Computed values

| formula | symmetry | system | method | band gap of the bands used, in HSE06 with spin-orbit coupling [eV] |
|---|---|---|---|---|
| Bi6TeO12 | P-1, No. 2 | - | r2SCAN's bands fitted to HSE06's (with spin-orbit coupling) | 3.32 |
| CuAgAsP3 | P21, No. 4 | temperature: 600, bands: hse06, carriers: holes, doping: 19 | r2SCAN's bands fitted to HSE06's (with spin-orbit coupling) | 1.28 |
| sulvanite Cu3NbTe4 | - | temperature: 900, bands: hse06, carriers: electrons, doping: 19 | r2SCAN's bands fitted to HSE06's (with spin-orbit coupling) | 1.46 |
| CuHg2AlTe4 | Pmn21, No. 31 | temperature: 300, bands: hse06, carriers: electrons, doping: 19 | r2SCAN's bands fitted to HSE06's (with spin-orbit coupling) | 0.74 |
| Sn2SeS | Pmc21 | temperature: 900, bands: hse06, carriers: electrons, doping: 19 | r2SCAN's bands fitted to HSE06's (with spin-orbit coupling) | 0.85 |
| Ag2MgGeTe4 | I-42m, No. 121 | temperature: 600, bands: hse06, carriers: electrons, doping: 19 | r2SCAN's bands fitted to HSE06's (with spin-orbit coupling) | 0.57 |
| RbSn3Sb3 | Pnma, No. 62 | temperature: 900, bands: hse06, carriers: electrons, doping: 19 | r2SCAN's bands fitted to HSE06's (with spin-orbit coupling) | 0.82 |
| Zn2BiSb3 | P41 | temperature: 900, bands: hse06, carriers: electrons, doping: 19 | r2SCAN's bands fitted to HSE06's (with spin-orbit coupling) | 1.04 |
| NaAlAs4 | Pnma, No. 62 | temperature: 600, bands: hse06, carriers: electrons, doping: 19 | r2SCAN's bands fitted to HSE06's (with spin-orbit coupling) | 0.77 |
| TlInS2 | R-3m, No. 166 | temperature: 600, bands: hse06, carriers: electrons, doping: 19 | r2SCAN's bands fitted to HSE06's (with spin-orbit coupling) | 1.21 |
| HgAsP | P41212, No. 92 | temperature: 600, bands: hse06, carriers: electrons, doping: 19 | r2SCAN's bands fitted to HSE06's (with spin-orbit coupling) | 1.29 |
| LaCo4Sn3Sb9 | P1, No. 1 | - | r2SCAN's bands fitted to HSE06's (with spin-orbit coupling) | 0.12 |
| chalcopyrite BeSnAs2 | - | temperature: 600, bands: hse06, carriers: electrons, doping: 19 | r2SCAN's bands fitted to HSE06's (with spin-orbit coupling) | 1.14 |
| Ag2MgSiTe4 | I-42m, No. 121 | temperature: 600, bands: hse06, carriers: electrons, doping: 19 | r2SCAN's bands fitted to HSE06's (with spin-orbit coupling) | 1.22 |
| K3HTe | Pm-3m | temperature: 900, bands: hse06, carriers: holes, doping: 19 | r2SCAN's bands fitted to HSE06's (with spin-orbit coupling) | 3.63 |
| Ba2CeS4 | Pbam, No. 55 | - | r2SCAN's bands fitted to HSE06's (with spin-orbit coupling) | 2.25 |
| GeWO4 | P213, No. 198 | temperature: 600, bands: hse06, carriers: holes, doping: 19 | r2SCAN's bands fitted to HSE06's (with spin-orbit coupling) | 4.65 |
| YAgTe2 | P3m1, No. 156 | temperature: 900, bands: hse06, carriers: holes, doping: 19 | r2SCAN's bands fitted to HSE06's (with spin-orbit coupling) | 1.49 |
| AgCuO2 | I41/a, No. 88 | temperature: 600, bands: hse06, carriers: holes, doping: 19 | r2SCAN's bands fitted to HSE06's (with spin-orbit coupling) | 0.86 |
| half-Heusler LuPdSb | - | temperature: 300, bands: hse06, carriers: holes, doping: 19 | r2SCAN's bands fitted to HSE06's (with spin-orbit coupling) | 0.30 |
| Co3Sn3Ge3IrTe6 | R-3, No. 148 | temperature: 300, bands: hse06, carriers: electrons, doping: 19 | r2SCAN's bands fitted to HSE06's (with spin-orbit coupling) | 1.08 |
| Ag2CdGeTe4 | I-4, No. 82 | temperature: 600, bands: hse06, carriers: electrons, doping: 19 | r2SCAN's bands fitted to HSE06's (with spin-orbit coupling) | 0.61 |
| Si19C4 | P-43n | temperature: 900, bands: hse06, carriers: holes, doping: 19 | r2SCAN's bands fitted to HSE06's (with spin-orbit coupling) | 1.48 |
| Ag3Au3Sn10P12 | R3m, No. 160 | temperature: 600, bands: hse06, carriers: holes, doping: 19 | r2SCAN's bands fitted to HSE06's (with spin-orbit coupling) | 0.89 |